rhombohedral Rb₂Ca₃Si₄Te₄O₂₄ (R-3) by r²SCAN+rVV10 -> E_form -2.13 eV atom⁻¹
tetragonal ZnBeS₂ (I-42d) by DFT (r2SCAN) -> volume 16.8 Å³/atom